{"compound": "In2Al2SbAs2P", "space_group": "Pmm2", "system": "3 + 3 superlattice", "method": "PBE", "density [g/cm3]": 4.484, "mean nearest-neighbor separation [Å]": 2.542, "lattice parameter a [Å]": 4.256, "length of lattice vector b [Å]": 25.54, "c lattice constant [Å]": 5.990, "mean nearest-neighbour (NN) distance of antimony for a coordination number of 4 [Å]": 2.716}
{"compound": "SiC3", "space_group": "P-4m2", "method": "HSE06@PBE", "computed band gap [eV]": 2.32}
{"compound": "Bi2Te2Se", "system": "sheet, two layers, parallel, Te over Bi", "method": "rSCAN", "ionization potential (IP) [eV]": 5.33}
{"compound": "Mg3Zn3S2Se4", "space_group": "Pmn2_1, orthorhombic", "system": "(2,2) superlattice", "method": "PET-OMat-S (machine-learned potential)", "G_Hill [GPa]": 21.74, "VRH Young's modulus [GPa]": 57.38, "Poisson's ratio (Voigt–Reuss–Hill average)": 0.320, "polycrystalline longitudinal sound velocity [km s⁻¹]": 4.680, "polycrystalline transverse sound velocity [km s⁻¹]": 2.410, "elastic Debye temperature θ_D [K]": 278.6}